{"compound": "P21/c monoclinic phase of ZrO2 with Yb dopants at 18.8% of cation sites and charge-neutralizing O vacancies at 4.69% of sites", "system": "stress-free, one quasi-random Zr26Yb6O61 cell", "method": "LDA", "remark": "not checked against measurements; the polar phase is strongly distorted; the monoclinic phase is strongly distorted", "energy relative to the polar Pca21 phase [meV per formula unit]": -9.3}
{"compound": "antipolar Pbca phase of HfO2 with La substituted on 6.25% of the cation sites and 1.56% of the O sites vacant for charge compensation", "system": "stress-free, one quasi-random Hf30La2O63 cell", "method": "LDA", "remark": "not checked against measurements", "energy relative to the polar Pca21 phase [meV per formula unit]": -10.6}
{"compound": "monoclinic (P21/c) ZrO2 with Ce on 3.12% of the cation sites", "system": "stress-free, one quasi-random Zr31CeO64 cell", "method": "HSE06 on r2SCAN+rVV10 geometries", "remark": "not checked against measurements", "energy relative to the polar Pca21 phase [meV per formula unit]": -55.7}
{"compound": "tetragonal (P42/nmc) Hf0.5Zr0.5O2 with Ni on 9.38% of the cation sites and compensating vacancies on 4.69% of the O sites", "system": "stress-free, one quasi-random Zr15Hf14Ni3O61 cell", "method": "HSE06 on r2SCAN+rVV10 geometries", "remark": "the same calculation in r2SCAN+rVV10 missed its lab check; the tetragonal cell is distorted, and is tetragonal only on average", "energy relative to the polar Pca21 phase [meV per formula unit]": -10.4}
{"compound": "antipolar Pbca phase of ZrO2 with Ca substituted on 3.12% of the cation sites and 1.56% of the O sites vacant for charge compensation", "system": "stress-free, one quasi-random Zr31CaO63 cell", "method": "r2SCAN+rVV10", "remark": "not checked against measurements", "energy relative to the polar Pca21 phase [meV per formula unit]": -11.9}
{"compound": "oxygen-deficient antipolar Pbca Hf0.5Zr0.5O2 with cation fractions of 12.5% Y and 6.25% Ce compensated by vacancies at 3.12% of the oxygen positions", "system": "stress-free, one quasi-random Hf13Zr13Y4Ce2O62 cell", "method": "PBEsol", "remark": "not checked against measurements; the polar phase is strongly distorted; a more distorted form of the stress-free polar phase is lower", "energy relative to the polar Pca21 phase [meV per formula unit]": 7.5}
{"compound": "HfO2:Sn (non-polar orthorhombic, Pbcn) with Sn at 6.25% of cation sites and 1.56% uncompensated vacancies on the O sites", "system": "stress-free, one quasi-random Hf30Sn2O63 cell", "method": "r2SCAN+rVV10", "remark": "not checked against measurements", "energy relative to the polar Pca21 phase [meV per formula unit]": 53.9}
{"compound": "monoclinic (P21/c) Hf0.5Zr0.5O2 with Gd on 6.25% of the cation sites, Ge on 3.12% of the cation sites and compensating vacancies on 1.56% of the O sites", "system": "stress-free, one quasi-random Zr15Hf14Gd2GeO63 cell", "method": "HSE06 on r2SCAN+rVV10 geometries", "remark": "not checked against measurements", "energy relative to the polar Pca21 phase [meV per formula unit]": -53.0}